Calculated properties

Calculations on an unsaturated bond on a Ge atom bonded to three other Ge atoms, close to the interface of GeO2 on Ge(001) (1.5 Å into the Ge from interface 2, total charge 0, reaction: Ge• + H2O → Ge-OH + H) with RPBE (remark: one path at one site in one model; more than one step, with one saddle converged; no saddle lies above both ends; not checked against measurements) yield an energy at the top of the minimum-energy path relative to the unreacted neutral dangling bond and isolated H2O of 2.29 eV.